Simulation summary

Task: estimate the HSE result for CuAlSnS4 (Imma).
Answer: theoretical band-gap energy 1.46 eV

Q: What does r²SCAN give for SnTiAg2S4 (Pmn21)?
A: The number of electrons in occupied 5p states per Sn atom is 1.6, the number of electrons in occupied 3p states per S atom is 4.8 and the occupied S 3p band centre relative to the VBM is -2.91 eV.

Task: estimate the r²SCAN result for NiFeP (P4/nmm).
Answer: Fe 3d PDOS at E_F (states/eV/Fe atom) 0.54, Ni 3d PDOS at E_F (states/eV/Ni atom) 0.37 and P 3p PDOS at E_F (states/eV/P atom) 0.18

Q: What does r²SCAN+rVV10 give for Hf4PTe5 (C2/m)?
A: The reflectance (λ = 450 nm) is 37 %, the reflectance (λ = 550 nm) is 46 %, the reflectance (λ = 633 nm) is 49 % and the reflectance (λ = 650 nm) is 50 %.

Q: What does r²SCAN give for GaAg4Mg3 (Immm)?
A: The avg. Bader charge (Mg) is 1.55 e, the avg. Bader charge (Ag) is -0.82 e and the avg. Bader charge (Ga) is -1.36 e.

Task: estimate the r²SCAN result for UFe6Ga6 (Immm).
Answer: number of electrons in occupied 6d states per U atom 3.3, band center ε_6d − E_F of occupied U states -3.08 eV, number of electrons in occupied 5f states per U atom 2.9, band center ε_5f − E_F of occupied U states -0.73 eV, number of electrons in occupied 3d states per Fe atom 6.7 and band center ε_3d − E_F of occupied Fe states -2.56 eV

Task: estimate the r²SCAN result for PdBiAs2 (C2/m).
Answer: Re(ε) at 633 nm -3.1 and imaginary permittivity ε″ at 633 nm 22

Q: What does r²SCAN give for AgRb2CsF4 (Cmcm)?
A: The number of electrons in occupied 2p states per F atom is 5.8 and the occupied F 2p band centre relative to the VBM is -2.01 eV.